Computed values

gallium nitride (GaN), pair made of a Ge-for-Ga substitution and a Ga vacancy defect, charge +1, spin 3/2, about C1 symmetry, nucleus: N with 3 Ga at 1.93 to 1.94 Å, with the most spin by HSE06 hybrid DFT (remark: the ground state is unsure) => ¹⁴N isotropic hyperfine coupling constant 11.6 MHz, ¹⁴N anisotropic hyperfine constant b (A∥ = a + 2b) 13.0 MHz, e²Qq/h (¹⁴N) 4.41 MHz, asymmetry parameter of the electric-field-gradient (EFG) tensor 0.03, ∫(ρ↑ − ρ↓) dV over the atom's Voronoi cell 0.870 electrons, local s-channel spin population (PAW-sphere projection) 0.023 electrons
clean Mo(100) surface after uptake of 2.5 F atoms/nm², reaction 1/2 F2(g) → F(surface), 0.79 nm² supercell by RPBE//r2SCAN+rVV10 (remark: r2SCAN+rVV10 missed its lab check; a rebuilt layer, which a real surface needn't reach; r2SCAN+rVV10's magnetism here may be an artefact) => mean ΔE_rxn from zero up to this coverage -4.01 eV, average reaction energy from 1.3 per nm² to this coverage -3.94 eV
amorphous gallium zinc oxide with an atomic Ga:Zn ratio of 1:5, Zn atom (with a share of the trapped electrons; neighbours O at 2.07, 2.17 and 2.21 Å; H at 1.74 Å; nearest metal Zn at 2.43 Å; 1.69 Å from the defect) at an O vacancy holding one H (charge -1; as H on metal; the missing O was bonded to 4 Zn; nearest metals Zn at 1.7 Å, Zn at 2.1 Å, Zn at 2.2 Å, Zn at 2.7 Å and Ga at 3.1 Å) by r2SCAN ΔSCF (remark: not checked against measurements; a learned potential made the glass; it may ionize in a larger cell; metals trap two of the electrons, and in HSE06 such forms are almost never as stable as charge +1; without the cell's charged background, about 0.2 eV higher per unit of positive charge) => Zn 2p core-level shift (CLS) from the mean Zn binding energy in the pristine film -0.14 eV
CHCHCHCHC* → CHCHCHCH* + C* step on the tetragonal MoSi2(112) surface with Si termination by r2SCAN+rVV10//rev-vdW-DF2 (remark: not checked against measurements; the surface itself rearranges) => energy change of the surface reaction, each species adsorbed on its own 1.43 eV